With DLPNO-CCSD(T)/CBS//B3LYP-D4 plus ωB97M-V/SMD solvation with no outer waters, we obtain for the aqueous equilibrium [Sc(C2O4)(H2O)5]⁺ + C2O4²⁻ ⇌ [Sc(C2O4)2(H2O)3]⁻ + 2 H2O (ligand, in any protonation state: oxalate) (remark: the same calculation in ωB97M-V/SMD missed its lab check; the method's mean absolute error on like measurements is 9.5 log units) a log K for binding at 25 °C of 17.3.

With HSE06 on r2SCAN geometries, we obtain for an O atom (bonded to 1 In, 2 Ga and 1 Zn; to 1 In and 2 Ga without the defect; 2.62 Å from the defect) at interstitial H (charge -1; as H on metal; nearest metals Ga at 1.7 Å, Zn at 1.8 Å, Ga at 2.7 Å, Ga at 3.1 Å and In at 3.2 Å) in amorphous In-Ga-Zn oxide (In:Ga:Zn = 2:3:1) (remark: such values missed their lab check; a learned potential made the glass; usually not the lowest form at this charge) an electric quadrupole coupling constant C_Q of the O-17 nucleus of 4.42 MHz.

With optB88-vdW//rev-vdW-DF2, we obtain for the reaction Ti(CH3)Cl3(g) + 7/2 [AlH(CH3)2]2(g) → TiAl(s) + 3 Al(CH3)3(g) + 3 Al(CH3)2Cl(g) + 7/2 H2(g) (remark: this method missed its lab check, putting depositions too far uphill) a ΔE_elec of reaction of 1.81 eV, a ΔG at 200 °C with each gas at 1 bar of -1.88 eV, a ΔG at 300 °C with each gas at 1 bar of -2.60 eV and a ΔG at 400 °C with each gas at 1 bar of -3.31 eV.

Calculations on the Sc_Hf–Cu_i complex in monoclinic hafnia (spin magnetic moments of 1 and 0 μB in charge states +1 and 0, respectively) with hybrid DFT (HSE06) yield a generalised configuration coordinate offset ΔQ between the +1 and 0 charge states of 5.49 amu^½ Å and a maximum ionic displacement between the +1 and 0 charge states of 0.58 Å.

Calculations on 2H-MoS2 (space group P63/mmc) with Re replacing 2% of the Mo atoms (3.7×10²⁰ cm⁻³) (bulk layered structure, periodically repeated neutral impurities, r2SCAN+rVV10 lattice of the pure host, spin-orbit coupling not included) with LAK on r2SCAN+rVV10 geometries (remark: not checked against measurements; its carriers are neither clearly free nor bound) yield a calculated majority-spin in-gap impurity band centroid above the valence band edge of 1.02 eV, a calculated minimum energy E_min of the impurity-derived majority-spin gap states (vs. VBM) of 0.95 eV, a calculated height of the majority-spin in-gap dopant band top above the VB edge of 1.09 eV, an occupancy of the majority-spin in-gap impurity band of 72 %, a Re character of the majority-spin in-gap impurity band of 21 % and a percentage of the dopant-induced majority-spin band in the gap residing on the atoms next to rhenium of 7 %.

Calculations on Sc-substituted Al3Ti(110) (Al-terminated, one Al → Sc, site depth 5.4 Å) with RPBE on rescaled rev-vdW-DF2 geometries (remark: the same calculation in rev-vdW-DF2 missed its lab check on pure metals) yield a substitution energy E_sub (Sc on the Al site, elemental solid reference states) of 1.03 eV.

With PBE0-D3(BJ)//ωB97X-D3(BJ), we obtain for the product complex of the gas-phase protolysis Ta(N(CH3)2)5 + CH3CH(CH3)OH → Ta(CH3CH(CH3)O)(N(CH3)2)4 + HN(CH3)2 (multiplicity = 1) (remark: not checked against measurements) a H − H(separated reactants) at 298 K of -106.7 kJ mol⁻¹.

Calculations on C-on-O substitutional defect near the amorphous Al2O3/amorphous InGa3Zn2O8 heterointerface (within non-crystalline InGa3Zn2O8, 1.0 Å from interface no. 1) with TASK (remark: one site in one model; a metastable level in HSE06; the glass itself may hold the carrier; the same calculation in HSE06 missed its lab check) yield a thermodynamic transition level ε(-1/-2) relative to the valence band maximum of amorphous InGa3Zn2O8 of 1.78 eV.

Calculations on a shorted capacitor of monoclinic (P21/c) Hf0.5Zr0.5O2 (001) between N-ended TiN(111) electrodes (8 cation planes thick, ordered alloy, clamped to the polar phase's lattice, twofold axis a along the polar phase's long axis, rock-salt TiN strained to fit the film, abrupt single-domain model) with r2SCAN+rVV10 (remark: not checked against measurements; an electrode reconstructed) yield a magnitude of the out-of-plane electric field in the film of 0.6 MV/cm.

With DFT (r2SCAN), we obtain for the S_As–H_i complex in ZB gallium arsenide (net charge 0 e) a Q_Ga (Bader, single atom at r = 0.9 Å from the defect centre) of 0.73 e, an average Bader charge of 3 As atoms 2.6 Å from the defect center of -0.66 e, a mean Bader charge on the 3 Ga atoms in the lower-valued of 2 groups at 4.0 Å from the defect centre of 0.70 e, an average Bader charge of 3 Ga atoms 4.0 Å from the defect center (higher-valued of 2 types at that distance) of 0.78 e, an average Bader charge of 3 As atoms 4.7 Å from the defect center of -0.65 e and a Q_As (Bader, single atom at r = 6.2 Å from the defect centre) of -0.66 e.

Calculations on H adatom on Si-terminated Mo3Si(110) at an Si precoverage of 17.7 nm⁻² (periodic surface cell of 1.35 square nanometres) with rev-vdW-DF2 (remark: this method missed its lab check on clean surfaces; the surface itself rearranges; the layer rearranges into a lower form than its reference; the search may have missed a lower arrangement of the layer) yield a formation energy w.r.t. H2 gas of -0.36 eV and a ΔE_ads relative to the clean surface (positive = weaker adsorption) of -0.27 eV.

Calculations on a Ga atom (bonded to 5 O; to 6 O without the defect; 3.73 Å from the defect) at interstitial H (charge -1; as a hydroxyl; nearest metals Zn at 2.3 Å, Zn at 2.4 Å, Zn at 2.6 Å, Ga at 2.8 Å and Ga at 3.5 Å) in amorphous oxide with a metal composition of In:Ga:Zn = 1:2:1 with DFT (r2SCAN) (remark: such values missed their lab check; a learned potential made the glass; metals trap two of the electrons, and in HSE06 such forms are almost never as stable as charge +1; includes a lasting rearrangement of the glass) yield a gallium-71 quadrupolar coupling C_Q of 14.6 MHz and an EFG asymmetry parameter η of 0.26.

Calculations on the 12 O atoms (those within 4 Å of the defect) at an O vacancy holding one H (charge -1; as H on metal; the missing O was bonded to 3 In and 2 Zn; nearest metals In at 1.8 Å, Zn at 2.1 Å, In at 2.3 Å, In at 2.8 Å and Zn at 2.9 Å) in amorphous In-Zn-O with In:Zn = 1:2 with DFT (r2SCAN) (remark: not checked against measurements; a learned potential made the glass; it may ionize in a larger cell; metals trap two of the electrons, and in HSE06 such forms are almost never as stable as charge +1; without the cell's charged background, about 0.2 eV higher per unit of positive charge) yield an initial-state ⟨EB(defect) − EB(no defect)⟩ for the O 1s level of the same atoms of 0.13 eV.

With LAK + Landauer transport, we obtain for fcc Al Σ5 (210)[001] symmetric tilt grain boundary with Si segregant (substitutional at Al site, 5.61 solute atoms/nm²) (remark: the same calculation in r2SCAN missed its lab check on pure metals' clean boundaries; the solute changed the boundary's structure; may not be converged) a ΔγGB (specific resistance change from the clean GB) of -0.007 fΩ m², an area-normalized resistance of 0.443 fΩ m², a mean probability of electron backscattering at the interface of 38.0 % and a Landauer conductance per unit area of 0.8581 ×10¹⁵ S/m².

With HSE06 on r2SCAN geometries, we obtain for a Zn atom (bonded to 4 O; 3.20 Å from the defect) at interstitial H (charge -1; as H on metal; nearest metals In at 1.8 Å, Zn at 1.8 Å, Zn at 2.8 Å, Zn at 2.9 Å and Zn at 3.0 Å) in amorphous In-Zn-O with In:Zn = 1:5 (remark: such values missed their lab check; a learned potential made the glass; usually not the lowest form at this charge) a ⁶⁷Zn quadrupolar coupling constant C_Q of -11.8 MHz.

With r2SCAN+rVV10, we obtain for the band of the symmetric Si-Cl stretch of Cl bonded to Si (mixed with the Si-Si stretch of Si bonded to three Cl and Si; motion of the slab's own bonds; one mode per cell) at the reacting site after the step SiCl2(g) + Cl* → SiCl3* (at a surface Si atom) on Cl-passivated Si(001)-2×1 (slab model with a cell area of 2.4 nm²) (remark: the product may have lower forms) a mean bond length ⟨r⟩ of the stretching bonds of 2.035 Å and a longitudinal interatomic force constant (Cartesian IFC) of the bond of 15.3 eV/Å².